Computed values

crystal, symmetry, system, functional, remark, result
MgF2(110), -, "ligand transfer F* + GeCl4 → Cl* + GeFCl3, which hands Cl to a top Mg atom (originally bonded to 5 F), 1.58 nm² cell", r²SCAN+rVV10, this method missed its lab check on barriers; the products lie above the transition state; the saddle covers only part of the step, intrinsic activation energy (relative to the adsorbed reactant) 0.48 eV; transition state energy with respect to the separated reactants -0.28 eV
K on Ta's site in amorphous Ru37Ta37N26, -, mean over sites, r²SCAN, a learned potential made the glass, "Bader effective charge of K, positive for electron loss 0.68 e; volume of the Bader basin of K 15.0 Å^3; local moment on the K atom 0 μ_B; d_min(K–X), X = any neighbouring atom 2.51 angstrom"
hydroxylated m-HfO2(-111) surface with 2.3 nm⁻² terminal and 2.3 nm⁻² bridging OH, -, "reaction O-H* + TaF5 → O-TaF4* + HF (first ligand exchange), 1.31 nm² cell", RPBE//r²SCAN+rVV10, not checked against measurements, "adsorption energy E_ads of the reactant (negative = exothermic) -1.48 eV; E_rxn (non-interacting reactants to non-interacting products) -0.17 eV; final-state energy with the by-product desorbed, referenced to the isolated reactants (best site found) -0.70 eV; ΔE_rxn from separated reactants to products still adsorbed on the surface -0.39 eV; energy required to desorb the gaseous product 0.23 eV"
gaseous BPhCl2, -, name: dichloro(phenyl)borane, G0W0@ωB97X-D3(BJ)//ωB97X-D3(BJ), -, "ionisation energy of occupied level 13, counted from the highest, degenerate levels grouped 20.0 eV"
near-interface V_C-H defect at SiO2 on the polar faces of 4H-SiC, -, "3.8 Å into the 4H-SiC from interface 1, the Si face, (0001), of 4H-SiC against SiO2", r²SCAN, one site in one model; the passivant doesn't stay bonded at the defect; not checked against measurements, "H binding energy, interstitial reference 7.0 Å into the 4H-SiC (positive = bound), n-type limit with E_F at the 4H-SiC CBM 1.20 eV"
WC, P-6m2, N trapped at a vacancy of W, r²SCAN, not checked against measurements, log10 of the vacancy concentration per host atom required to trap 50% of the N at 100 °C -61.6; log10 of the vacancy concentration per host atom required to trap 50% of the N at 400 °C -34.7; log10 of the vacancy concentration per host atom required to trap 50% of the N at 800 °C -22.2
bare (111)-oriented Ir, -, "band of the C-H stretch of CH3 bonded to N (the lower in wavenumber of 2 such; 2 modes per cell) at the reacting site after the step SiMe3* → SiMe2* + Me* (earlier: SiMe3(NMe2) dissociates at its bond to NMe2), 1.0 nm² cell", r²SCAN+rVV10, not checked against measurements; the product may have lower forms, "integrated IR absorption intensity per cell, polarised along the surface normal 1.8 km/mol"
CoSi, P213, "free-standing [110] nanowire (d = 1.35 nm), 84 atoms per repeat, as Co42Si42", PBEsol on rescaled r²SCAN geometries, this method missed its lab check on elements' work functions, WF 4.68 eV
the reaction Ni(CH2CHCH2)2* → Ni(CH2CHCH2)(CH2CHCH)* + H* on Ni/Si-terminated NiSi(111) precovered with 1.7 CH2CHCH2 per nm², -, 1.16 nm² cell, harmonic transition-state theory on r²SCAN+rVV10//rev-vdW-DF2, "the same calculation in rev-vdW-DF2 missed its lab check on clean surfaces' barriers; the layer rearranges into a higher form than its reference, and a lower one may exist; may be too fast, as any rise to the separated fragments isn't counted", "200 °C forward rate constant, log10(k/s⁻¹) 6.2; 300 °C forward rate constant, log10(k/s⁻¹) 7.5; 400 °C forward rate constant, log10(k/s⁻¹) 8.4; log10 of the unblocked reaction probability per gas-surface encounter at 300 °C (no blocking by the layer) 0.0"
Si2H6/Rh(211) precovered with hfac at a density of 1.7 nm⁻², -, "1.78 nm² cell, hfac: hexafluoroacetylacetonate", rev-vdW-DF2, "an adsorbed state may be short-lived; only a state on top of the layer, and a chemisorbed one may have been missed; it may split as it lands; the layer has a lower arrangement that the search missed", net adsorbate charge (Bader partitioning of the electron density) 0.05 e; adsorbate-induced work function change 0.02 eV; highest harmonic wavenumber of the adsorbate 2197 cm⁻¹
α-cristobalite SiO2(101) slab with single (Q3) silanols at a coverage of 4.9 nm⁻², -, "C atom (in a molecule with no bond to the surface; bonded to 3 H and C; one of 6 alike) of intact adsorbed 2,2,6,6-tetramethyl-3,5-heptanedione (enol), coverage 0.61 per nm²", PBEsol ΔSCF on r²SCAN+rVV10 geometries, not checked against measurements, "core-level C 1s binding-energy shift (relative to C bonded to 3 H and C in gaseous Hthd, a mean over 6 such atoms) -0.15 eV"
H migration toward the interior of RuAl at its Al/Ru-terminated (110) facet, -, "the most weakly bound atom of an adsorbed layer of 10.5 H atoms/nm² (8 per cell), with the others left on the surface, from its most stable site on the surface to that up to 2.15 Å deep", r²SCAN+rVV10 on rescaled rev-vdW-DF2 geometries, not checked against measurements; the slab may have a lower magnetic state, overall electronic energy barrier (w/o ZPVE) 1.10 eV